Computed values

compound  system  functional  remark  quadrupole coupling eQVzz/h of ²⁷Al [MHz]
wurtzite aluminum nitride  Y substitutional on Al paired with a Zr substitutional on Al, charge -1, spin 1, about Cs symmetry, nucleus: Al with 4 N at 1.86 to 1.89 Å, 2.91 Å from the atom with the most spin, mean of 2 alike  PBEsol on HSE06 geometries  sensitive to the k-mesh; the sign means little, as η is near 1  -3.29